First-principles data

compound & system & theory & remark & result \\
\hline
short-circuited Mo(110)/Pca2_1-Hf$_{0.5}$Zr$_{0.5}$O$_{2}$(001)/Mo(110) heterostructure & 8 cation planes thick, ordered alloy, bcc Mo strained to fit the film, abrupt single-domain model, polarization counted from cubic fluorite, polarized from bottom to top, with one added O atom between cation planes 7 and 8 from the bottom, one per 79 Å², neutral cell, planes counted from the interface that the polarization points away from & r2SCAN+rVV10 & not checked against measurements; the defect may be spread over several sites & mean cation Bader charge in cation plane 7 2.65 e; mean cation Bader charge in cation plane 8 2.35 e \\
a shorted capacitor of tetragonal (P4mm) BaTiO3 (001) between Pt(001) electrodes & 25 cation planes thick, ending in BaO, fcc Pt strained to fit the film, abrupt single-domain model, planes counted from the interface that the polarization points away from & r2SCAN+rVV10 & not checked against measurements & mean cation Bader charge in cation plane 7 1.56 e; mean cation Bader charge in cation plane 8 2.28 e; mean cation Bader charge in cation plane 9 1.56 e; mean cation Bader charge in cation plane 10 2.28 e; mean cation Bader charge in cation plane 11 1.56 e; mean cation Bader charge in cation plane 12 2.28 e \\
a shorted capacitor of wurtzite Al0.67Sc0.33N (0001) between Mo(110) electrodes & 8 cation planes thick, ordered alloy with zigzag chains of the rarer cation, bcc Mo strained to fit the film, single domain, with 1/3 F added for each outermost cation at its top interface, polarized toward the top interface, planes counted from the interface that the polarization points away from & r2SCAN+rVV10 & not checked against measurements & mean cation Bader charge in cation plane 7 2.22 e; mean cation Bader charge in cation plane 8 2.07 e \\
short-circuited Ru(0001)/Pca2_1-Hf$_{0.5}$Zr$_{0.5}$O$_{2}$(001)/Ru(0001) heterostructure & 8 cation planes thick, ordered alloy, hcp Ru strained to fit the film, abrupt single-domain model, polarization counted from cubic fluorite, polarized from bottom to top, with one O moved from the film's outermost layer into the electrode at the top interface, one per 79 Å², neutral cell, planes counted from the interface that the polarization points away from & r2SCAN+rVV10 & not checked against measurements; the electrode is strained by up to 5.9% & mean cation Bader charge in cation plane 7 2.67 e; mean cation Bader charge in cation plane 8 2.35 e \\